Simulation summary

When an O atom (bonded to 1 Ga and 2 Zn; 3.81 Å from the defect) at interstitial H (charge +1; as a hydroxyl; nearest metals In at 2.4 Å, Zn at 2.5 Å, Zn at 2.6 Å, In at 2.6 Å and Ga at 2.7 Å) in glassy InGaZnO4 is calculated with r2SCAN (remark: such values missed their lab check; a learned potential made the glass; the sign means little, as η is near 1), the nuclear quadrupole coupling constant C_Q of ¹⁷O is 2.42 MHz and the EFG asymmetry parameter η is 0.90.